r²SCAN (on a learned potential's structures, which DFT didn't relax again where its forces were small, with any size correction from that potential's own relaxations) gives Sr3CaSnO6 (R-3c) (ion: H, by: interstitial, directions: 1) a H interstitial migration barrier of 0.43 eV.